Mg2Ru2Sn (space group P4/mbm, no. 127) by r2SCAN meta-GGA -> real dielectric function ε_1(633 nm) 10, imaginary part of the dielectric constant at a wavelength of 633 nm 17